Computed values

## Au on Si's site with added H near the interface of SiO2 on Si0.75Ge0.25(001) strained to Si, 3.6 Å into the Si0.75Ge0.25 from interface 1
r2SCAN meta-GGA results
remark: one site in one model; not checked against measurements
binding energy Eb referenced to an isolated H atom, positive for a bound state, with the defect charge unchanged at +1: 2.12 eV
binding energy Eb referenced to an isolated H atom, positive for a bound state, with the defect charge unchanged at 0: 2.15 eV
binding energy Eb referenced to an isolated H atom, positive for a bound state, with the defect charge unchanged at -1: 2.00 eV
binding energy Eb referenced to an isolated H atom, positive for a bound state, with the defect charge unchanged at -2: 2.24 eV
E_bind(H) (relative to the isolated atom, εF at the VBM of Si0.75Ge0.25, positive if exothermic): 2.15 eV
energy released on binding a free H atom with the Fermi level in the middle of the Si0.75Ge0.25 band gap: 2.00 eV

## the gas-phase protolysis WO2ClF + HF → WO2F2 + HCl
transition-state theory with Eckart tunneling on CCSD(T)//ωB97X-D3(BJ) results
remark: the same calculation in ωB97M-V missed its lab check on rates; its basis overbinds saddles with such heavy atoms, so the barrier is probably too low
log10 k at 100 °C (high-pressure limit, k in cm³ molecule⁻¹ s⁻¹): -18.7
log10 k at 200 °C (high-pressure limit, k in cm³ molecule⁻¹ s⁻¹): -17.6
log10 k at 300 °C (high-pressure limit, k in cm³ molecule⁻¹ s⁻¹): -16.9
log10 k at 400 °C (high-pressure limit, k in cm³ molecule⁻¹ s⁻¹): -16.4

## Si-substituted perovskite SrZrO3 (1 Si on Zr sites per 8 formula units), R-3, stress-free
DFT (PBEsol) results
remark: not checked against measurements
ω_min of the optical phonons at Γ (40-atom cell, nonanalytic term excluded): 53 cm^-1
highest zone-centre optical phonon frequency in the 40-atom cell without LO-TO splitting: 809 cm^-1

## dissociation of adsorbed MoO2F2 into adsorbed MoOF2 and O on O-precovered Mo(110) (10.7 O atoms per nm²), simulation cell of 1.12 nm² in the surface plane
r²SCAN+rVV10//rev-vdW-DF2 results
remark: the same calculation in rev-vdW-DF2 missed its lab check on clean surfaces' barriers; the layer rearranges into a higher form than its reference, and a lower one may exist; the layer has a lower arrangement that the search missed; the barrier may be far too high, as the path may not begin at the reactant's lowest pose
activation energy (Ea) relative to the adsorbed reactant state: 0.95 eV

## pyridine adsorbed on Si(111), with one F on each top Si atom, not dissociated, surface concentration 0.87E14 cm-2
r²SCAN+rVV10 results
remark: an idealized termination
adsorption-induced vacuum level shift: -1.94 eV

## (111) surface of germanium with every outermost atom terminated by a single hydrogen atom, etch step (*Ge)3GeH + I(g) → (*Ge)3Ge• + HI(g) (I• taking H), periodic slab with a lateral area of 1.25 nm²
r²SCAN+rVV10 results
remark: without the halogen atom's spin-orbit coupling
zero-point energy correction to the adsorption energy prior to reaction: -0.07 eV
ΔE_ZPE (separated reactants → separated products): -0.06 eV

## magnesium oxide, N substitutional on O (N_O), μ_tot(q = 0) = 1 μB, μ_tot(q = -1) = 0 μB
HISS results
remark: from an extrapolated curve; such values missed their lab check
relaxation energy in charge state 0, from the equilibrium geometry of charge state -1: 1.38 eV
Huang–Rhys S of the final charge state 0 after a vertical transition at the geometry of charge state -1: 20

## a-InGaZnO (In:Ga:Zn = 1:4:1), O atom (bonded to 1 In and 2 Ga; 3.78 Å from the defect) at an O vacancy (charge 0; the missing O was bonded to 3 Ga; nearest metals Ga at 1.5 Å, Ga at 1.6 Å, Ga at 2.6 Å, Ga at 3.5 Å and Zn at 3.5 Å)
LAK on r²SCAN geometries results
remark: such values missed their lab check; a learned potential made the glass
nuclear quadrupole coupling constant C_Q of ¹⁷O: 4.55 MHz

## a-InGaZnO (In:Ga:Zn = 10:1:1), O atom (of those within 4 Å) whose 1s level changes most at an O vacancy (charge +2)
r²SCAN ΔSCF results
remark: not checked against measurements; a learned potential made the glass; some sites aren't minima in HSE06; some sites include a lasting rearrangement of the glass
1-standard-deviation spread of the O 1s XPS chemical shift over 33 sites: 0.41 eV

## zinc-blende GaAs [F-43m], B on Ga's site next to a vacancy of As, charge 0, spin 1/2, about Cs symmetry, nucleus: As with 4 Ga at 2.44 to 2.50 Å, 6.59 Å from the atom with the most spin, mean of 2 alike
DD-PBE0 on HSE06 geometries results
remark: this charge is never the stable one; the isotropic part lacks core polarization
⁷⁵As isotropic hyperfine coupling constant a_iso: 53.4 MHz
axial hyperfine interaction parameter b for ⁷⁵As (where A∥ = a + 2b): 1.48 MHz

## baddeleyite-type hafnium oxide, Ba-Sn pair (Ba_Hf–Sn_Hf), charge -1, spin 1/2, about C1 symmetry, nucleus: O with 1 O at 2.04 Å and 3 Hf at 2.11 to 2.23 Å, with the most spin
PBEsol on HSE06 geometries results
isotropic hyperfine interaction with the oxygen-17 nucleus: -55.0 MHz
A_dip(¹⁷O) (A∥ = A_iso + 2A_dip): -77.8 MHz
e²qQ/h for ¹⁷O: -6.29 MHz
integrated spin magnetization in the atom's Voronoi volume: 0.483 electrons

## otherwise uncovered (110) surface of AlAs, reaction C2H5* + H* → C2H6(g) (recombinative desorption) at two top atoms that face each other across a trough (Al-C2H5 and As-H), 1.36 nm² slab cell
HSE06-D3(BJ)//r²SCAN+rVV10 results
remark: not checked against measurements
reaction energy with products at infinite separation: -0.36 eV
reaction energy, final state = products on the surface before desorption: -0.72 eV
desorption energy of the volatile product: 0.36 eV